Computed values

cubic GaP, N–O complex (N_{P}–O_{P}), charge 0, spin 1/2, about Cs symmetry, nucleus: P with 4 Ga at 2.36 Å, 6.02 Å from the atom with the most spin, mean of 2 alike / r2SCAN on HSE06 geometries (remark: the isotropic part lacks core polarization) / A_iso(³¹P): 42.6 MHz / ³¹P anisotropic hyperfine coupling constant b (A∥ = a + 2b): 5.24 MHz